At the r²SCAN+rVV10 level, a random substitutional alloy of CuInₓAl₁₋ₓTe₂ (x = 0.5) (I4̄2d, no. 122) shows a mixing energy of 3.8 meV/atom, an interaction parameter of 0.061 eV per shared site, a density of 5.70 g/cm³ and a volume above Vegard's law of 0.0 %.
At the r2SCAN level, a random substitutional alloy of Cu₂Cd₀.₅Zn₀.₅GeSe₄ (I4̄2m, no. 121) shows a mixing energy of 1.6 meV/atom, an interaction parameter of 0.051 eV per shared site, a density of 5.60 g/cm³ and a volume above Vegard's law of 0.0 %.
According to r2SCAN, a random substitutional alloy of CuAlₓRh₁₋ₓO₂ (x = 0.733) (R3̄m, no. 166) has a mixing energy of 2.3 meV/atom, an interaction parameter of 0.046 eV per shared site, a density of 5.72 g/cm³ and a volume above Vegard's law of -0.1 %.
According to r2SCAN, a random substitutional alloy of (BaₓSr₁₋ₓ)₂CuO₃ (x = 0.9) (Immm, no. 71) has a mixing energy of 6.2 meV/atom, an interaction parameter of 0.206 eV per shared site, a net spin moment of 0.00 μB/atom, a density of 6.21 g/cm³ and a volume above Vegard's law of 0.1 %.
According to r2SCAN, a random substitutional alloy of ZnGeₓSi₁₋ₓAs₂ (x = 0.893) (I4̄2d, no. 122) has a mixing energy of 0.4 meV/atom, an interaction parameter of 0.017 eV per shared site, a density of 5.24 g/cm³ and a volume above Vegard's law of 0.0 %.
At the r²SCAN+rVV10 level, a random substitutional alloy of WₓV₁₋ₓS₂ (x = 0.85) (R3m, no. 160) shows a mixing energy of 6.3 meV/atom, an interaction parameter of 0.148 eV per shared site, a density of 7.08 g/cm³ and a volume above Vegard's law of -1.2 %.
At the r²SCAN+rVV10 level, a random alloy of GaSe0.896S0.104 (P63/mmc) shows a mixing energy of 1.8 meV/atom, an interaction parameter of 0.039 eV per shared site, a density of 4.91 g/cm³ and a volume above Vegard's law of 0.2 %.
According to r2SCAN, a random substitutional alloy of BaFeIrP₂ (I4/mmm, no. 139) has a mixing energy of 7.7 meV/atom, an interaction parameter of 0.077 eV per shared site, a density of 7.70 g/cm³ and a volume above Vegard's law of -1.8 %.
At the r2SCAN level, a random substitutional alloy of FeₓCo₁₋ₓTi₂S₄ (x = 0.267) (C2/m, no. 12) shows a mixing energy of 2.7 meV/atom, an interaction parameter of 0.096 eV per shared site, a net spin moment of 0.22 μB/atom, a density of 4.05 g/cm³ and a volume above Vegard's law of 0.4 %.
At the r2SCAN level, a random substitutional alloy of Y₃ScIr₇Ge₆ (Im3̄m, no. 229) shows a mixing energy of 4.4 meV/atom, an interaction parameter of 0.099 eV per shared site, a density of 12.13 g/cm³ and a volume above Vegard's law of 0.0 %.
According to r2SCAN, a random alloy of Ti3.75Sc1.25Ge3 (P63/mcm) has a mixing energy of 44.5 meV/atom, an interaction parameter of 0.380 eV per shared site, a density of 5.56 g/cm³ and a volume above Vegard's law of -0.3 %.
According to r2SCAN, a random alloy of Sc2S0.35Se2.65 (Fddd) has a mixing energy of 2.9 meV/atom, an interaction parameter of 0.046 eV per shared site, a density of 4.31 g/cm³ and a volume above Vegard's law of 0.0 %.